Simulation summary

SrIn2O4 (space group P21/c), element: O by r²SCAN, harmonic -> square root of the one-axis MSD of oxygen atoms at 298 K calculated with the r²SCAN functional 0.099 Å